DFT-r2SCAN gives V interstitial at the perfect 60° dislocation in cubic elemental silicon (Fd-3m, no. 227) (Burgers vector 1/2⟨110⟩, line along ⟨110⟩, glide plane (111), core structure: glide set, with a 5/7 ring and its core atoms paired along the line, one defect per 15.4 Å of line) a nearest-neighbor distance of V at the dislocation core, charge state +1 of 2.39 angstrom, a Löwdin atomic charge of V at the dislocation core (defect charge state +1) of 0.56 e, a m_Hirshfeld(V) at the dislocation core, q = +1 of 1.53 μ_B, a core-centre distance of the minimum-energy site, charge +1 of 5.1 angstrom and an excess Voronoi cell volume in the defect-free core at its preferred segregation site (charge state +1) of -4.3 %.